Zr2Pd2AlSb (I-42d) by DFT (PBEsol) => elastic constant C13 97.77 GPa, elastic constant C33 195.1 GPa, elastic constant C44 66.80 GPa, Poisson's ratio (Hill average) 0.304, longitudinal speed of sound in a polycrystal 5.309 km/s, transverse speed of sound in a polycrystal 2.818 km/s
Ni₂PdCo₂ (R3m, no. 160) by DFT (PBEsol) => elastic constant C13 125.5 GPa, elastic constant C33 406.7 GPa, elastic constant C44 88.35 GPa, largest spin moment on one atom 1.802 μB, Poisson's ratio (Hill average) 0.299
Mn4FeNi15 (P4/mmm) by DFT (PBEsol) => elastic constant C13 164.6 GPa, elastic constant C33 301.1 GPa, elastic constant C44 153.2 GPa, largest spin moment on one atom 3.135 μB, Poisson's ratio (Hill average) 0.277
MgCdZnS3 (P63mc) by DFT (PBEsol) => elastic constant C13 43.80 GPa, elastic constant C33 108.5 GPa, elastic constant C44 17.83 GPa, Poisson's ratio (Hill average) 0.350, longitudinal speed of sound in a polycrystal 4.967 km/s, transverse speed of sound in a polycrystal 2.384 km/s
Sc2TaCo3 (P4/mmm) by DFT (r2SCAN) => elastic constant C13 75.97 GPa, elastic constant C33 239.4 GPa, elastic constant C44 76.47 GPa, largest spin moment on one atom 1.299 μB, Poisson's ratio (Hill average) 0.257, longitudinal speed of sound in a polycrystal 5.376 km/s
CaB₂SiO₆ (R3̄, no. 148) by DFT (PBEsol) => elastic constant C13 81.52 GPa, elastic constant C33 168.7 GPa, elastic constant C44 51.83 GPa, Poisson's ratio (Hill average) 0.272
Al₄NiRh₅ (P4/mmm, no. 123) by DFT (PBEsol) => elastic constant C13 167.2 GPa, elastic constant C33 322.9 GPa, elastic constant C44 122.8 GPa, largest spin moment on one atom 0.819 μB, Poisson's ratio (Hill average) 0.294, longitudinal speed of sound in a polycrystal 6.379 km/s
MnMoNbTa (P4mm, no. 99) by DFT (PBEsol) => elastic constant C13 148.2 GPa, elastic constant C33 422.7 GPa, elastic constant C44 64.35 GPa, Poisson's ratio (Hill average) 0.337, longitudinal speed of sound in a polycrystal 5.536 km/s, transverse speed of sound in a polycrystal 2.747 km/s
Rb₂SiH₅F (I4mm, no. 107) by DFT (PBEsol) => elastic constant C13 11.74 GPa, elastic constant C33 27.60 GPa, elastic constant C44 9.56 GPa, Poisson's ratio (Hill average) 0.278, longitudinal speed of sound in a polycrystal 3.397 km/s, transverse speed of sound in a polycrystal 1.884 km/s
B4PAsSb2 (R3m) by DFT (PBEsol) => elastic constant C13 40.99 GPa, elastic constant C33 303.7 GPa, elastic constant C44 94.83 GPa, Poisson's ratio (Hill average) 0.169, Vickers hardness (empirical estimate) 15.84 GPa, longitudinal speed of sound in a polycrystal 6.997 km/s
CuCo₉Ru₄ (P3m1, no. 156) by DFT (PBEsol) => elastic constant C13 147.2 GPa, elastic constant C33 457.4 GPa, elastic constant C44 105.8 GPa, largest spin moment on one atom 1.658 μB, Poisson's ratio (Hill average) 0.294
Fe₂MoV (P4/mmm, no. 123) by DFT (PBEsol) => elastic constant C13 182.5 GPa, elastic constant C33 432.2 GPa, elastic constant C44 110.6 GPa, Poisson's ratio (Hill average) 0.318, longitudinal speed of sound in a polycrystal 6.840 km/s, transverse speed of sound in a polycrystal 3.535 km/s
PdNaO₆I (P312, no. 149) by DFT (PBEsol) => elastic constant C13 21.73 GPa, elastic constant C33 44.58 GPa, elastic constant C44 16.49 GPa, Poisson's ratio (Hill average) 0.275
Mn₃MoTi₂ (P4/mmm, no. 123) by DFT (PBEsol) => elastic constant C13 124.3 GPa, elastic constant C33 412.3 GPa, elastic constant C44 69.20 GPa, largest spin moment on one atom 0.467 μB, Poisson's ratio (Hill average) 0.316, longitudinal speed of sound in a polycrystal 6.711 km/s
Ru2Co5 (R-3m) by DFT (PBEsol) => elastic constant C13 135.3 GPa, elastic constant C33 485.4 GPa, elastic constant C44 112.1 GPa, largest spin moment on one atom 1.703 μB, Poisson's ratio (Hill average) 0.285, longitudinal speed of sound in a polycrystal 6.437 km/s
VZr₂Se₆ (R3̄, no. 148) by rVV10 => elastic constant C13 18.28 GPa, elastic constant C33 45.35 GPa, elastic constant C44 11.39 GPa, largest spin moment on one atom 1.295 μB, Poisson's ratio (Hill average) 0.270
ZnHf₂C (R3̄m, no. 166) by DFT (PBEsol) => elastic constant C13 69.41 GPa, elastic constant C33 187.5 GPa, elastic constant C44 70.74 GPa, Poisson's ratio (Hill average) 0.250, longitudinal speed of sound in a polycrystal 4.543 km/s, transverse speed of sound in a polycrystal 2.623 km/s
TiZnBaSe₄ (P4/nbm, no. 125) by DFT (PBEsol) => elastic constant C13 16.34 GPa, elastic constant C33 69.80 GPa, elastic constant C44 15.49 GPa, Poisson's ratio (Hill average) 0.270, longitudinal speed of sound in a polycrystal 3.321 km/s, transverse speed of sound in a polycrystal 1.864 km/s
AlW₂ (P3̄m1, no. 164) by DFT (PBEsol) => elastic constant C13 122.8 GPa, elastic constant C33 473.6 GPa, elastic constant C44 80.19 GPa, Poisson's ratio (Hill average) 0.320, longitudinal speed of sound in a polycrystal 5.139 km/s, transverse speed of sound in a polycrystal 2.643 km/s
Fe5Ir4 (I4/mmm) by DFT (r2SCAN) (remark: not the ground state) => elastic constant C13 193.4 GPa, elastic constant C33 309.8 GPa, elastic constant C44 135.6 GPa, largest spin moment on one atom 3.080 μB, Poisson's ratio (Hill average) 0.323, longitudinal speed of sound in a polycrystal 4.880 km/s
Ga₂Ni₃Mn (P3̄m1, no. 164) by DFT (PBEsol) => elastic constant C13 97.43 GPa, elastic constant C33 332.1 GPa, elastic constant C44 47.47 GPa, largest spin moment on one atom 3.271 μB, Poisson's ratio (Hill average) 0.368, longitudinal speed of sound in a polycrystal 5.301 km/s
NiPd₅ (P4/mmm, no. 123) by DFT (PBEsol) => elastic constant C13 180.7 GPa, elastic constant C33 245.4 GPa, elastic constant C44 100.8 GPa, largest spin moment on one atom 0.915 μB, Poisson's ratio (Hill average) 0.352, longitudinal speed of sound in a polycrystal 4.998 km/s
CuNiBa₂ (R3m, no. 160) by DFT (PBEsol) => elastic constant C13 7.08 GPa, elastic constant C33 25.02 GPa, elastic constant C44 2.76 GPa, Poisson's ratio (Hill average) 0.327, longitudinal speed of sound in a polycrystal 2.350 km/s, transverse speed of sound in a polycrystal 1.192 km/s
Co8In (I4/mmm) by DFT (PBEsol) => elastic constant C13 162.4 GPa, elastic constant C33 281.7 GPa, elastic constant C44 130.8 GPa, largest spin moment on one atom 1.555 μB, Poisson's ratio (Hill average) 0.307, longitudinal speed of sound in a polycrystal 5.811 km/s